DFT results

r2SCAN+rVV10 run on hexagonal S2Se2SnV in P-6m2, no. 187 (remark: doubtful: it includes the strain energy of another functional's geometry) finished: E_form = -0.43 eV per atom
PBE run on tetragonal Ca6Cl6PSb in P4/mmm, no. 123 finished: volume = 28.6 Å³/atom
PBE run on orthorhombic N6Ti3VW2 in Amm2, no. 38 finished: volume = 9.6 Å³/atom
GFN1-xTB (tight binding) run on monoclinic NbS4W in Cm, no. 8, -4.5% strain along [010], no Poisson relaxation finished: calculated band gap Eg = 0.00 eV